Computed values

According to optB86b-vdW, Sb substituting for S (site 1 of 2) in GaPO2S2 [P1] (1 in 12) has a net μ<sub>spin</sub> per cell of 1.001 Bohr magnetons and a largest atomic spin magnetic moment of 0.314 Bohr magnetons.